First-principles data

Ti-Pt-Al compound TiPtAl₅ (#123) by HSEsol => calculated band gap 0.00 eV
MoRu (C2), (100) surface, 10.5 Å film by r2SCAN => surface energy 2.84 J/m2